DFT results

Q: What does PBEsol give for SnGa2Mn5 in I-4m2 (remark: not the ground state)?
A: The ρ is 8.372 g/cm3, the mean distance to the closest neighbouring atom is 2.568 angstrom, the a-axis length is 3.867 angstrom, the c lattice constant is 14.13 angstrom and the average Sn-site bond length (12 nearest neighbors) is 2.699 angstrom.

Q: What does PBEsol give for Ni3PdFePt3 in P4mm?
A: The ρ is 14.84 g/cm3, the mean distance to the closest neighbouring atom is 2.568 angstrom, the a-axis length is 2.673 angstrom, the c lattice constant is 14.46 angstrom and the average Pt-site bond length (12 nearest neighbors) is 2.652 angstrom.

Task: estimate the r²SCAN result for Al4CuRu2 in R-3m.
Answer: ρ 6.245 g/cm3, mean distance to the closest neighbouring atom 2.488 angstrom, a-axis length 4.232 angstrom, c lattice constant 19.22 angstrom and average Ru-site bond length (11 nearest neighbors) 2.635 angstrom

Task: estimate the r2SCAN+D3(BJ) result for Sn3SiS4Se4 in P2/m.
Answer: ρ 4.836 g/cm3, mean distance to the closest neighbouring atom 2.521 angstrom, a-axis length 6.159 angstrom, unit cell dimension b 3.660 angstrom, c lattice constant 12.62 angstrom and cell angle beta (conventional cell) 90.64 deg

Task: estimate the r²SCAN result for KSrHgSb in P-43m.
Answer: ρ 5.485 g/cm3, mean distance to the closest neighbouring atom 3.449 angstrom, a-axis length 8.162 angstrom and average Sr-site bond length (8 nearest neighbors) 3.464 angstrom

Q: What does HSE06 give for SnZnCl6 in P-3?
A: The ρ is 3.122 g/cm3, the mean distance to the closest neighbouring atom is 2.415 angstrom, the a-axis length is 6.277 angstrom and the c lattice constant is 18.56 angstrom.

Task: estimate the r²SCAN result for TaTiN in P4/nmm.
Answer: ρ 10.63 g/cm3, mean distance to the closest neighbouring atom 2.218 angstrom, a-axis length 3.065 angstrom, c lattice constant 8.078 angstrom and d_avg (Ti site to first-shell neighbours) 2.263 angstrom

Task: estimate the r2SCAN+D3(BJ) result for C10H8As3O6Nb in C2.
Answer: ρ 2.373 g/cm3, mean distance to the closest neighbouring atom 1.296 angstrom, a-axis length 10.09 angstrom, unit cell dimension b 14.94 angstrom, c lattice constant 6.480 angstrom and cell angle beta (conventional cell) 129.1 deg

Q: What does PBEsol give for Hg3PbTe4 in Pm?
A: The ρ is 7.313 g/cm3 and the mean distance to the closest neighbouring atom is 2.866 angstrom.

Q: What does r²SCAN give for Al2AuPd in Fm-3m?
A: The ρ is 9.882 g/cm3, the mean distance to the closest neighbouring atom is 2.692 angstrom, the a-axis length is 6.216 angstrom and the closest interatomic contact involving gold is 2.692 angstrom.

Q: What does r²SCAN give for Cd4SSe3 in Cmmm?
A: The ρ is 6.654 g/cm3, the mean distance to the closest neighbouring atom is 2.802 angstrom, the a-axis length is 7.977 angstrom, the unit cell dimension b is 11.27 angstrom, the c lattice constant is 3.989 angstrom and the average Cd-site bond length (6 nearest neighbors) is 2.820 angstrom.

Task: estimate the r²SCAN result for Ir2RhSc3Ge3 in Amm2.
Answer: ρ 9.420 g/cm3, mean distance to the closest neighbouring atom 2.613 angstrom, a-axis length 3.865 angstrom, unit cell dimension b 11.52 angstrom, c lattice constant 6.650 angstrom and average Ir-site bond length (12 nearest neighbors) 2.843 angstrom

Task: estimate the PBEsol result for ZrCu in R-3m.
Answer: ρ 7.375 g/cm3, mean distance to the closest neighbouring atom 2.808 angstrom, a-axis length 3.024 angstrom, c lattice constant 13.20 angstrom and closest interatomic contact involving copper 2.808 angstrom
When ZrCu (amorphous, metallic glass) is measured, the density is 7.33 g/cm³.

Task: estimate the r²SCAN result for LaY4Sb5 in I4/m.
Answer: ρ 5.903 g/cm3, mean distance to the closest neighbouring atom 3.106 angstrom, a-axis length 9.931 angstrom, c lattice constant 6.294 angstrom and average La-site bond length (6 nearest neighbors) 3.190 angstrom

Task: estimate the r²SCAN result for Ni3Au4Mn2 in C2/m.
Answer: ρ 13.64 g/cm3, mean distance to the closest neighbouring atom 2.638 angstrom, a-axis length 8.562 angstrom, unit cell dimension b 3.945 angstrom, c lattice constant 8.108 angstrom and cell angle beta (conventional cell) 107.4 deg

Task: estimate the PBEsol result for Cr2Ca2N3 in C2/m.
Answer: ρ 4.344 g/cm3, mean distance to the closest neighbouring atom 2.010 angstrom, a-axis length 10.17 angstrom, unit cell dimension b 3.186 angstrom, c lattice constant 5.524 angstrom and cell angle beta (conventional cell) 104.9 deg